We ran HSE06+SOC on electrons as charge carriers in PbZr3O8 (lead zirconium oxide) (I-42m, #121) and found that its maximum S²σ/τ at 300 K is 3.6 ×10¹⁰ W/(m K² s), its maximum S²σ/τ at 600 K is 9.7 ×10¹⁰ W/(m K² s) and its maximum S²σ/τ at 900 K is 18 ×10¹⁰ W/(m K² s).
We ran HSE06+SOC on electrons as charge carriers in In2Te2S (I4_1md, #109) and found that its max. power factor/τ (Seebeck magnitude ≥ 100 μV/K, T = 300 K) is 12 ×10¹⁰ W/(m K² s).
When electrons as charge carriers in In7AlSb8 (indium aluminum antimonide) (F-43m, #216) is calculated with r2SCAN+SOC (remark: The undoped crystal's own electrons and holes change the coefficient by 10 μV/K or more up to 10¹⁸ per cm³ at 600 K and up to 10¹⁸ at 900 K, and the second set's often at heavier doping and lower temperature too. Those values hang on the gap, and on giving electrons and holes the same relaxation time. r2SCAN usually makes a gap too narrow. HSE06 gives these bands a gap of 0.38 eV), the maximum S²σ/τ at 300 K is 1.4 ×10¹⁰ W/(m K² s), the maximum S²σ/τ at 600 K is 12 ×10¹⁰ W/(m K² s) and the maximum S²σ/τ at 900 K is 30 ×10¹⁰ W/(m K² s).
When electrons in Zr3Ni4Ge4 (Immm) is calculated with HSE06+SOC, the maximum S²σ/τ at 300 K is 0.018 ×10¹⁰ W/(m K² s).